Computed values

SevenNet-l3i5 (machine-learned potential) run on ordered Hf0.75Zr0.25O2 (I-42m), bismuth-for-zirconium substitution, 1 in every 5 substituted finished: energy of substitution = 7.37 eV
N12 run on haydeeite (MgH6Cu3O6Cl2), fluorine-for-oxygen substitution, 1 in every 18 substituted (remark: doubtful: it includes the strain energy of another functional's geometry) finished: energy of substitution = -0.64 eV